Computed values

Compound & Space group & System & Method & Work function [eV] \\
\hline
NiFe5O8 & R-3m & (0001) surface, ending in half a plane of Ni over Fe & DFT (r2SCAN) & 4.1 \\
WAs2 & C2/m & (10-1) surface, ending in As over As and W & DFT (r2SCAN) & 5.1 \\